DFT results

r2SCAN gives a neutral Ni vacancy (V_{Ni}) (7-fold site) in ZrNi3Ge2 (P6_3/mmc, #194) (36-atom cell) a mean outward relaxation of the nearest neighbours around the defect of -0.111 angstrom and a maximum host-atom displacement Δr_max of 0.170 angstrom.